Computed values

crystal; system; theory; remark; result
unsupported (001) nanosheet comprising 8 cationic layers of orthorhombic Pca21-HfO₂; polar axis c, with 1 × (F⁻ added on the positive face and O replaced by F on the negative face) per 26 Å² cell; r2SCAN+rVV10; not checked against measurements; "average bond length d_avg of F coordinated to 2 metal atoms at the surface with positive polarization charge 2.24 Å; mean Bader partial charge on fluorine atoms bridging 2 cations at the face toward which the polarization points -0.78 e; average bond length d_avg of O coordinated to 2 metal atoms at the surface with positive polarization charge 2.01 Å; mean Bader partial charge on oxygen atoms bridging 2 cations at the face toward which the polarization points -1.29 e; average bond length d_avg of O coordinated to 3 metal atoms at the surface with positive polarization charge 2.16 Å; mean Bader partial charge on oxygen atoms bridging 3 cations at the face toward which the polarization points -1.25 e"
slab model of the tetragonal Hf₀.₅Zr₀.₅O₂ (001) surface (P42/nmc, free-standing, 6 cation layers); indexed on a 3.6 × 3.6 × 5.2 Å cell, Hf and Zr in alternate planes, with 1 × (O replaced by 2 F) on each face per 26 Å² cell; r2SCAN+rVV10; "not checked against measurements; the film left that phase as it relaxed, and what it became depends on the search"; "⟨M–F⟩ bond length of 2-coordinated surface F atoms 2.11 Å; avg. Bader charge of surface F (CN = 2) -0.75 e; ⟨M–O⟩ bond length of 2-coordinated surface O atoms 1.94 Å; avg. Bader charge of surface O (CN = 2) -1.17 e; ⟨M–O⟩ bond length of 3-coordinated surface O atoms 2.09 Å; avg. Bader charge of surface O (CN = 3) -1.32 e"
unsupported (111) nanosheet comprising 5 cationic layers of orthorhombic Pca21-ZrO₂; polar axis c, 1×2 cell, with 3 × (F⁻ added on the positive face and O replaced by F on the negative face) per 92 Å² cell; r2SCAN+rVV10; not checked against measurements; "average bond length d_avg of F coordinated to 2 metal atoms at the surface with positive polarization charge 2.17 Å; mean Bader partial charge on fluorine atoms bridging 2 cations at the face toward which the polarization points -0.78 e; average bond length d_avg of O coordinated to 2 metal atoms at the surface with positive polarization charge 2.04 Å; mean Bader partial charge on oxygen atoms bridging 2 cations at the face toward which the polarization points -1.28 e; average bond length d_avg of O coordinated to 3 metal atoms at the surface with positive polarization charge 2.19 Å; mean Bader partial charge on oxygen atoms bridging 3 cations at the face toward which the polarization points -1.33 e"